Calculated properties

| compound | symmetry | functional | remark | computed direct band gap [eV] |
|---|---|---|---|---|
| KYbS2 | P6_3/mmc, #194 | DD-PBE0 | 4f levels left out | 4.532 |